formula & symmetry & system & method & result \\
\hline
YAlO$_{3}$ (11-20) surface & P3m1, #156 & 8.3 Å film & PBEsol & conduction band minimum below the vacuum level 1.9 eV \\
C54 TiSi$_{2}$ & Fddd, #70 & neutral Si vacancy defect, under -3% of biaxial strain in the (010) plane, 36-atom cell & r²SCAN & density of electronic states g(E) within roughly 0.4 eV on either side of the Fermi level 0.390 states/eV per atom \\